First-principles data

formula  symmetry  system  theory  remark  result
trigonal PdAg3Au3In5  P3m1  -  DFT (PBEsol)  -  volume 21.1 Å³ per atom
Ba2PbSn2O7  I4/mmm  at 10 GPa  hybrid DFT (HSE06)  -  theoretical band gap 4.51 eV
orthorhombic NbMnFe  Imma  uniaxial [100] strain of +2%  DFT (r2SCAN)  -  longest distance from Mn to its first shell of neighbours 2.382 Å; mean transverse strain -0.614 %
hexagonal Eu2Zn2GeSn  P-6m2  -  DFT (r2SCAN)  doubtful: it relaxed to a cell whose proportions differ from the given one's by over 8%  transverse speed of sound in a polycrystal 2.242 km/s; elastic Debye temperature 253.7 K